Calculated properties

- PtTe₅ (P2/m), (100) surface, 5.1 Å thick layer: vdW-DF3-opt2 (remark: doubtful: it includes the strain energy of another functional's geometry) γ_surf 0.4 J/m^2
- Na₂MgSnSe₄ (I4̄), Cd substitutional on Na (Cd_Na) (site 1 of 2), 1/8 substitution: DFT-HSE06 calculated width of the largest electronic gap close to E_F 2.406 eV, calculated E_gap (HOMO-LUMO) 0.000 eV